Simulation summary

Compound  System  Functional  Remark  Result
Sn substituting for one Co atom in the top layer of Co/Si-terminated CoSi2(110)  Sn does not stay on-site when relaxed  RPBE on rescaled rev-vdW-DF2 geometries  the same calculation in rev-vdW-DF2 missed its lab check on pure metals  substitution energy (Sn taken from solid α-Sn, Co returned to ferromagnetic solid Co) 0.60 eV; segregation energy (from the like site 3.8 Å deep, negative if this site is favored) -3.18 eV
Mg_Rh defect 3.7 Å below the Rh(100) surface  -  rev-vdW-DF2  this method missed its lab check on pure metals  substitution energy (Mg taken from solid Mg, Rh returned to solid Rh) -0.63 eV